Calculated properties

[HSE06] m-HfO₂, defect pair of N replacing O and Sr replacing Hf, lowest-energy configuration for each charge state (remark: the supercell may bias an open shell's anisotropy; not checked against measurements): transition level above the valence band top at a hydrostatic volume change of -1.5% (+3/+2) = 1.023 eV, transition level above the valence band top at a hydrostatic volume change of +1.5% (+3/+2) = 1.079 eV, transition level above the valence band top at -2% biaxial strain in the (001) plane (+3/+2) = 1.034 eV, transition level above the valence band top at +2% biaxial strain in the (001) plane (+3/+2) = 1.148 eV, transition level above the valence band top at -1% strain under uniaxial stress along [100] (+3/+2) = 1.043 eV, transition level above the valence band top at +1% strain under uniaxial stress along [100] (+3/+2) = 1.067 eV
[HSE06] monoclinic ZrO2 [P21/c], C on O's site next to Nb on Zr's site, in its lowest form at each charge (remark: the supercell may bias an open shell's anisotropy; not checked against measurements): transition level above the valence band top at a hydrostatic volume change of -1.5% (-1/-2) = 4.925 eV, transition level above the valence band top at a hydrostatic volume change of +1.5% (-1/-2) = 4.800 eV, transition level above the valence band top at -2% biaxial strain in the (001) plane (-1/-2) = 5.080 eV, transition level above the valence band top at +2% biaxial strain in the (001) plane (-1/-2) = 4.681 eV, transition level above the valence band top at -1% strain under uniaxial stress along [100] (-1/-2) = 4.913 eV, transition level above the valence band top at +1% strain under uniaxial stress along [100] (-1/-2) = 4.791 eV
[HSE06] α-quartz SiO₂, defect pair of C replacing O and a Na interstitial, lowest-energy configuration for each charge state (remark: the supercell may bias an open shell's anisotropy; not checked against measurements): transition level above the valence band top at a hydrostatic volume change of -1.5% (0/-1) = 4.331 eV, transition level above the valence band top at a hydrostatic volume change of +1.5% (0/-1) = 4.327 eV, transition level above the valence band top at -2% biaxial strain in the (001) plane (0/-1) = 4.327 eV, transition level above the valence band top at -1% strain under uniaxial stress along [100] in the most favourable orientation (0/-1) = 4.329 eV, transition level above the valence band top at +1% strain under uniaxial stress along [100] in the most favourable orientation (0/-1) = 4.327 eV
[HSE06] wurtzite ZnO [P63mc], In on Zn's site next to a vacancy of O, in its lowest form at each charge (remark: the pair may not be bound; its two charges lie on unlike sites or axes; not checked against measurements): transition level above the valence band top at a hydrostatic volume change of -1.5% (+3/+1) = 0.653 eV, transition level above the valence band top at a hydrostatic volume change of +1.5% (+3/+1) = 0.960 eV, transition level above the valence band top at -2% biaxial strain in the (001) plane (+3/+1) = 0.508 eV, transition level above the valence band top at +2% biaxial strain in the (001) plane (+3/+1) = 1.120 eV, transition level above the valence band top at -1% strain under uniaxial stress along [100] in the most favourable orientation (+3/+1) = 0.750 eV, transition level above the valence band top at +1% strain under uniaxial stress along [100] in the most favourable orientation (+3/+1) = 0.834 eV